SCAN gives SnSi8C (R3m) (remark: doubtful) an electronic density of states near the Fermi level (within about 0.2 eV) of 0.091 states/eV per atom.
DFT-HSE06 predicts that AgAlGeS4 (I-4) has a median energy of optical transitions of 7.516 eV.
MACE-MPA-0 (machine-learned potential) gives CaAuIn3 (I4mm) a volume per atom of 26 Å³/atom.
DFT-HSE06 predicts that KRhSe2 (R-3m) has a ΔH_f of -0.9 eV atom⁻¹.
DFT-r2SCAN gives V6Ga2C (I4/mmm) a ΔH_f of -0.3 eV atom⁻¹.
DFT-r2SCAN gives Ru2CoSn (F-43m) (on the lattice of Fe2CoSn) a magnetic moment per atom of 1.0 μ_B/atom.
DFT (LDA) predicts that C2F6Hg2O6S2 (P-1) (at 3 GPa) has a direction-averaged hole mass m_h (harmonic mean) of 5.299 m₀.
DFT-HSE06 predicts that Zr2Ti2Fe2As3 (Ima2) (remark: doubtful: it includes the strain energy of another functional's geometry) has a ΔH_f of -0.5 eV atom⁻¹.
r2SCAN+rVV10 predicts that Ba2Sr4N3H3 (C2/m) (+0.5% biaxial strain in the (010) plane) has an electron effective mass m* of 0.58 m₀.
r2SCAN+D3(BJ) predicts that Cu3POSe3 (Cm) has a calculated VBM–CBM gap of 0.5 eV.
PET-OMat-S (machine-learned potential) gives CoCuSb (F-43m) (remark: without LO-TO splitting) a highest Γ-point phonon frequency of 219 1/cm.
optPBE-vdW predicts that CaIrAu (Imma) has an electronic density of states near the Fermi level (within about 0.2 eV) of 0.792 states/eV per atom.
MACE-MPA-0 (machine-learned potential) gives ZrNi3Ge4 (Pm) a volume per atom of 15 Å³/atom.
PET-OMat-S (machine-learned potential) predicts that Au15AgSn4 (P4/mmm) (remark: without LO-TO splitting) has a highest Γ-point phonon frequency of 130 1/cm.
DFT-PBEsol predicts that Zn2V3MnO8 (R-3m) has a volume per atom of 10 Å³/atom.
DFT-r2SCAN predicts that TiCo5Al4 (P4/mmm) (remark: doubtful) has a magnetic moment per atom of 0.0 μ_B/atom.